Crystal; Space group; Case; Theory; Remark; Result
hydroxyl-covered monoclinic ZrO2(-111) with a bridging OH density of 4.5 × 10¹⁴ cm⁻²; -; "surface Zr atom (bonded to 6 O, and to O of the adsorbate; 1.6 Å below the adsorbate-free surface's top heavy atom) beside the adsorbed product of the step OH* + MeSO3H → O3SMe* + H2O, surface concentration Γ = 0.75 nm⁻²"; r2SCAN ΔSCF on r2SCAN+rVV10 geometries; "its lab check passed, but had no case like this; the product may have lower forms; less sure for a transition metal in a compound"; "core-level Zr 3d5/2 binding-energy shift (relative to the substrate's own line) -0.26 eV; initial-state part of the Zr 3d5/2 shift (relative to the substrate's own line) -0.39 eV; final-state (screening) part of the Zr 3d5/2 shift (relative to the substrate's own line) 0.13 eV"
gas-phase dissociative ionization e⁻ + Hf(vinyl)Cl3 → HfCl3⁺ + C2H3 + 2 e⁻; -; -; ωB97M-V//ωB97X-D3(BJ); not checked against measurements; thermochemical threshold energy at 0 K 11.53 eV
gas-phase dissociative electron attachment e⁻ + SnMe(NH2)2 → Sn(NH2)2 + CH3⁻; -; -; r2SCAN-D4//ωB97X-D3(BJ); not checked against measurements; thermochemical threshold energy at 0 K 0.95 eV
polar orthorhombic Pca2₁ HfO2 with Y on an Hf site paired with a vacant O site at the 180° domain wall on (100); -; no sign change of the tetragonal X_2⁻ mode, polar layers in register, net charge +1, defect at fractional positions (0, 0, 0) and (0.25, -0.25, -0.25) of the nonpolar parent, O site with CN = 3, wall area 51 Å² per defect, wall migration by the shift-inside path (O stays in its cation tetrahedron); PBEsol on r2SCAN+rVV10 geometries; "not checked against measurements; the wall slides freely from some places; the fixed cell favours places midway through a step; depends on the cell's width; uncorrected for its images' field, which can attract the wall"; "highest overall climb for the wall to pass the defect (easier direction) 0.734 eV; highest overall climb for the wall to pass the defect (harder direction) 0.957 eV"
reaction TiCpCl3(g) + 15/2 [AlH(CH3)2]2(g) → Al3Ti(s) + AlCp(g) + 10 Al(CH3)3(g) + AlCl3(g) + 15/2 H2(g); -; -; CCSD(T) with measured sublimation enthalpies and rev-vdW-DF2's formation energy of the solid; -; reaction enthalpy at 298 K 5.29 eV
oxygen-vacancy–nitrogen complex near the interface of an amorphous Al2O3 film on amorphous InGaZnO4; -; within non-crystalline InGaZnO4, 2.5 Å from interface no. 2; HISS; "one site in one model; not checked against measurements"; binding energy (positive if bound) relative to a free N atom (charge 0 before and after) 3.60 eV
H:Si(001)-2×1; -; reaction GeCl2(g) + H* → GeHCl2* (insertion in a surface bond) at a surface Ge atom next to Si, simulation box cross-sectional area: 2.36 nm2; rev-vdW-DF2//r2SCAN+rVV10; not checked against measurements; "adsorption energy before reaction (negative if bound) -0.62 eV; reaction energy (from the separated reactants to the product) -0.88 eV"
Ru on Ta's site in amorphous Ir45Ta55; -; mean over sites; PBEsol on r2SCAN geometries; "the same calculation in r2SCAN missed its lab check; a learned potential made the glass; only 2 sites gave a value; sites were chosen for an easy hop of the host's atom"; activation energy of the vacancy hop relative to Ta's own (barrier difference less binding) 1.15 eV
MoOCl4 adsorbed on bare θ-TaN(0001), ending in Ta; -; coverage 1.12 per nm², reacted: split into MoCl2 (on Ta), O (on Ta) and 2 × Cl (on Ta), 1 Mo-O and 2 Mo-Cl bonds opened; vdW-DF2; the surface is metastable, as it has a lower form; shortest bond from adsorbate Mo to surface Ta 2.54 Å
(1,3-cyclohexadiene)(methylcyclopentadienyl)iridium adsorbed on α-cristobalite SiO2(101) with 4.9 single silanols per nm²; -; undissociated, 0.61 molecules/nm²; r2SCAN+rVV10; this method missed its lab check; adsorption energy (negative if bound) -0.92 eV
beta-silicon nitride; -; N on the Si site, charge +1, atom: Si with 4 N at 1.72 to 1.80 Å, 2.9 Å from the defect; PBEsol ΔSCF on r2SCAN geometries; "such values missed their lab check; the frozen core may make Si's shifts 10 to 20% too large"; core-level Si 2p binding-energy shift (relative to the perfect crystal) 0.69 eV
gas-phase reaction vtms → CH3CHCH2 + Si(CH3)2; -; vtms: vinyltrimethylsilane, SiC5H12; ωB97M(2)//PBE0-D3(BJ); not checked against measurements; reaction enthalpy at 298 K 260.3 kJ/mol
reaction Al(EtCp)Cl* → Al(EtCp)* + Cl* on Al/Co-terminated CoAl(110); -; -; rev-vdW-DF2; this method puts whole depositions too far uphill; reaction energy (each species adsorbed separately) 0.24 eV
wurtzite ZnO; P63mc; Cu on Zn's site next to N on O's site, charge 0, spin 1, about C1 symmetry, nucleus: O with 4 Zn at 1.98 to 1.99 Å, 3.75 Å from the atom with the most spin; r2SCAN on HSE06 geometries; in a test radical the isotropic part was over 25% off the all-electron value; "isotropic ¹⁷O hyperfine coupling a -3.13 MHz; axial ¹⁷O hyperfine coupling b (A∥ = a + 2b) -2.39 MHz"
wurtzite GaN doped with 16.7% Lu on the cation sites; -; fully relaxed Ga40Lu8N48 supercell, one special quasi-random structure; r2SCAN; the same calculation in HSE06 missed its lab check; calculated band gap (counting any defect levels) 2.42 eV
CH3NH* → CH2NH* + H* on Co/Si-terminated CoSi2(110); -; -; harmonic transition-state theory on r2SCAN+rVV10//rev-vdW-DF2; the same calculation in rev-vdW-DF2 missed its lab check on barriers; "log10 of the forward rate constant in s⁻¹ (200 °C) 4.4; log10 of the forward rate constant in s⁻¹ (300 °C) 5.8; log10 of the forward rate constant in s⁻¹ (400 °C) 6.8; log10 of the backward rate constant in s⁻¹ (300 °C, per site at unit coverages) 8.2"
electron-induced dipolar dissociation of gaseous ZrClBr3 into Br⁻ and ZrClBr2⁺; -; -; CCSD(T)//ωB97X-D3(BJ); not checked against measurements; thermochemical threshold energy at 0 K 8.69 eV
Ti at a (10-11)[1-210] STGB in hcp Ru; -; replacing Ru, 2.53 solute atoms per nm²; r2SCAN; -; "shortest Ti-Ru distance 2.63 Å; Bader charge of the Ti solute 1.46 e; expansion normal to the boundary, relative to the clean one 0.03 Å"
Ag 2-mer on clean Ge(100) reconstructed p(2×2) with buckled dimers; -; most stable configuration found, no reaction with the surface; r2SCAN+rVV10; this method missed its lab check; "energy per atom relative to the bulk metal 0.62 eV; binding energy per atom against free atoms (positive if bound) 2.55 eV"
cyclo[C(CH2)CHCHCHCHCH]* + O* → cyclo[C(CH)CHCHCHCHCH]* + OH* on Mo(110); -; -; r2SCAN+rVV10//rev-vdW-DF2; not checked against measurements; reaction energy (each species adsorbed separately) 1.02 eV
Mg in place of one Ir atom in the top plane of the Ir(100) surface; -; -; rev-vdW-DF2; the real surface reconstructs, unlike this one; "height of Mg above the clean surface's top atoms 0.43 Å; displacement of Mg from the lattice site 0.43 Å; distance from Mg to the nearest Ir 2.83 Å; Bader charge of Mg 1.45 e; largest displacement of a host atom 0.07 Å"
subsurface interstitial N under the Al-terminated RuAl(100) surface; -; 1.4 N atoms/nm², most stable site up to 2.15 Å deep; rev-vdW-DF2; this method missed its lab check on pure metals; "absorption energy (N taken from gaseous NH3 minus 3/2 H2, negative if exothermic) 1.91 eV; energy relative to N on the surface 1.76 eV"
the reaction Al(N(CH3)2)(Cp)* → Al(N(CH3)2)* + (Cp)* on Al/Ir-terminated IrAl(110); -; -; r2SCAN+rVV10//rev-vdW-DF2; this method puts whole depositions too far uphill; reaction energy (each species adsorbed separately) 0.18 eV
In-Ga-Zn oxide (amorphous, 2:3:1 metal atomic ratio); -; Ga atom (bonded to 4 O at 1.83 to 1.93 Å), quenched structure 1, no defects; r2SCAN; "such values missed their lab check; a learned potential made the glass"; "quadrupole coupling C_Q of ⁷¹Ga 19.2 MHz; field-gradient asymmetry η 0.17"
gaseous SiCl4; -; name: silicon tetrachloride; CCSD(T)//ωB97X-D3(BJ); not checked against measurements; anion vertical detachment energy 2.76 eV
amorphous In-Ga-Zn oxide (In:Ga:Zn = 10:1:1); -; "In atom (bonded to 6 O; to 5 O without the defect; 2.97 Å from the defect) at interstitial H (charge -1; as a hydroxyl; nearest metals Ga at 2.4 Å, In at 2.8 Å, In at 3.0 Å, In at 3.1 Å and In at 3.1 Å)"; r2SCAN; "not checked against measurements; a learned potential made the glass; metals trap two of the electrons, and in HSE06 such forms are almost never as stable as charge +1; includes a lasting rearrangement of the glass; without the cell's charged background, about 0.2 eV higher per unit of positive charge; with the core hole its sign may differ"; "initial-state In 1s binding-energy shift (relative to its element's mean in the defect-free film) -0.14 eV; initial-state In 1s binding-energy shift (relative to the same atom without the defect) -0.05 eV"
gas-phase reaction Sn(tBu)(NMe2)3 → Sn(NMe2)3 + tBu; -; -; a collision-limit estimate on ωB97M(2)//PBE0-D3(BJ); not checked against measurements; "log10 of an upper bound on the high-pressure rate constant in s⁻¹ (200 °C) -4.8; log10 of an upper bound on the high-pressure rate constant in s⁻¹ (300 °C) -0.4; log10 of an upper bound on the high-pressure rate constant in s⁻¹ (400 °C) 2.7"
oxygen interstitial at the coincident-site interface joining B20 CoSi(001) to the N-terminated TiN(111) face; -; 1.15 nm² of interface per solute atom, surface cell ratio 6:15, relative rotation 0°, residual TiN strain 1.5% / -2.4%; r2SCAN; "this method missed its lab check; an idealized interface, with no sites tried inside the TiN; may not be fully relaxed; the host has moments that may be an artifact; the interface was relaxed in a higher electronic state"; "Rice-Wang change in the work of separation per solute atom (negative if embrittling) (solute on the TiN fracture surface) 1.38 eV; change in the work of separation per area (solute on the TiN fracture surface) 0.19 J/m²"
monoclinic P21/c Hf0.5Zr0.5O2 with 6.25% Sn substitution on the cation sublattice and 3.12% uncompensated vacancies on the O sublattice; -; fully relaxed Hf15Zr15Sn2O62 supercell, one special quasi-random structure; HSE06; not checked against measurements; "mean static permittivity (at fixed strain) 19.2; mean optical permittivity 4.57; lowest principal static permittivity (at fixed strain) 16.7; middle principal static permittivity (at fixed strain) 19.7; highest principal static permittivity (at fixed strain) 21.3"
Ta(CH3NCH2)(N(CH3)2)4 adsorbed on Al-terminated Al3Ta(110); -; -; rev-vdW-DF2; -; "shortest bond from adsorbate N to surface Al 2.02 Å; Ta-C bond length within the adsorbate 2.13 Å; longest Ta-N bond length within the adsorbate 2.40 Å; longest C-N bond length within the adsorbate 1.48 Å"
one F atom replacing one O atom in amorphous In-Ga-Zn oxide (In:Ga:Zn atomic ratio 1:4:1); -; O site originally coordinated by two Ga at 1.87 and 2.10 Å and one In at 2.18 Å; HSE06; "a learned potential made the glass; not checked against measurements; one site in one model"; transition level below conduction band (+1/-1) -0.92 eV
reaction VOCl(g) + e⁻ → VO⁺(g) + Cl(g) + 2e⁻; -; -; B2GP-PLYP-D3(BJ)//ωB97X-D3(BJ); not checked against measurements; thermochemical threshold energy at 0 K 11.65 eV